Ba1 Cd2 Sr1 (space group No. 160) by r²SCAN -> formation energy -0.27 eV/atom